[r2SCAN+rVV10] wurtzite GaN with In on 33.3% of the cation sites, (0001) film at 0% biaxial strain, one quasi-random Ga32In16N48 cell: Q_Bader(Ga), mean = 1.66 e, Q_Bader(In), mean = 1.56 e, Q_Bader(N), mean = -1.62 e
[r2SCAN+rVV10] zb-GaN:Zn,Ti with Zn on 25% and Ti on 25% of cation sites, zero stress, one Ga24Zn12Ti12N48 special quasirandom structure (SQS): Q_Bader(Ga), mean = 1.65 e, Q_Bader(Ti), mean = 2.02 e, Q_Bader(Zn), mean = 1.11 e, Q_Bader(N), mean = -1.61 e
[r2SCAN+rVV10] w-GaN:B with B at 8.33% of cation sites, zero stress, one Ga44B4N48 special quasirandom structure (SQS): Q_Bader(Ga), mean = 1.66 e, Q_Bader(B), mean = 2.20 e, Q_Bader(N), mean = -1.71 e
[r2SCAN+rVV10] Ga/Ta co-substituted Hf0.5Zr0.5O2 (monoclinic, P21/c) with cation fractions of 12.5% and 12.5%, respectively, zero stress, one Hf12Zr12Ga4Ta4O64 special quasirandom structure (SQS): Q_Bader(Ga), mean = 2.02 e, Q_Bader(Hf), mean = 2.72 e, Q_Bader(Zr), mean = 2.68 e, Q_Bader(Ta), mean = 3.03 e, Q_Bader(O), mean = -1.33 e